According to rev-vdW-DF2, RuO(chd) adsorbed on Ru(10-15) (chd: 1,3-cyclohexadiene) (remark: this method missed its lab check) has a formation energy (against Ru(s), CH4(g), H2O(g) and H2(g)) of 3.61 eV.
According to r2SCAN+rVV10//rev-vdW-DF2, TaCpN adsorbed on N-terminated ε-TaN(10-11) (remark: the same calculation in rev-vdW-DF2 missed its lab check) has a formation energy (against Ta(s), CH4(g), NH3(g) and H2(g)) of 3.11 eV.
According to optB88-vdW//rev-vdW-DF2, CH2CNHCH adsorbed on Co(0001) (remark: the same calculation in rev-vdW-DF2 missed its lab check) has a formation energy (against CH4(g), NH3(g) and H2(g)) of 3.71 eV.
According to HSE06, a missing O atom near the interface of Al2O3 on In0.5Ga0.5As(001) terminated by cations (0.8 Å into the amorphous Al2O3 from interface 2, the lower cation-terminated (001) face of In0.5Ga0.5As against Al2O3, at a site bonded to 1 Al + 1 Ga + 1 In, Fermi level at the VBM of In0.5Ga0.5As, against O2 molecules) (remark: one site in one model; includes a wider rearrangement of the stack; a lower structure may be missing; not checked against measurements) has a formation energy (charge +2) of 4.14 eV.